Within r²SCAN+U, Ni7In2Si8O26 in P1 is found to have a ΔE vs. competing phases of 51 meV per atom.
Within r2SCAN meta-GGA, Li5Ga2Al3O10 in R3m is found to have a ΔE vs. competing phases of 43 meV per atom.
NaAg2RhF6 in Fm-3m was studied in r2SCAN meta-GGA, where its ΔE vs. competing phases equals 70 meV per atom.
Within r2SCAN meta-GGA, UTa3C2N2 in P-6m2 is found to have a ΔE vs. competing phases of 48 meV per atom and a DOS at EF of 0.15 per eV per atom.
Ba4Fe3TiO12 in Im-3 was studied in r2SCAN meta-GGA, where its ΔE vs. competing phases equals 51 meV per atom.
TiH (titanium monohydride) in Fm-3m was studied in r2SCAN meta-GGA, where its ΔE vs. competing phases equals 59 meV per atom and its DOS at EF equals 0.78 per eV per atom.
Within r2SCAN meta-GGA, KTeO3 in Ima2 is found to have a ΔE vs. competing phases of 24 meV per atom.
Within r2SCAN meta-GGA, K2Ag(CN)2 in P-1 is found to have a ΔE vs. competing phases of 336 meV per atom.
Li3RhGe in R3m was studied in r²SCAN+rVV10, where its ΔE vs. competing phases equals 30 meV per atom and its DOS at EF equals 0.33 per eV per atom.
Within r2SCAN meta-GGA, K3RhO3 in P-1 is found to have a ΔE vs. competing phases of -5 meV per atom.
Within r²SCAN+rVV10, LiCaBi in P4/nmm is found to have a ΔE vs. competing phases of 23 meV per atom.
Within r2SCAN meta-GGA, AgZnVO4 in Pc is found to have a ΔE vs. competing phases of 26 meV per atom.
Li3LuBi2 in I-42d was studied in r2SCAN meta-GGA, where its ΔE vs. competing phases equals 63 meV per atom.
Within r²SCAN+rVV10, Ag2S4O13 in C2 is found to have a ΔE vs. competing phases of 32 meV per atom.
Within rev-vdW-DF2, AgCO3 in Ama2 is found to have a ΔE vs. competing phases of 51 meV per atom and a DOS at EF of 0.38 per eV per atom.
Li2VBeH6 in P-1 was studied in r2SCAN meta-GGA, where its ΔE vs. competing phases equals 30 meV per atom.